DFT results

- SbKrF7 [No. 14]: r²SCAN+rVV10 magnitude of e²qQ/h at the Kr site 1063 MHz, highest NQR transition frequency for Kr 177 MHz
- SrSbAs [No. 11]: r²SCAN+rVV10 elastic tensor component C11 80.3 GPa, elastic tensor component C12 36.4 GPa, elastic tensor component C13 28.3 GPa, elastic tensor component C22 90.8 GPa, elastic tensor component C23 10.3 GPa, elastic tensor component C33 68.3 GPa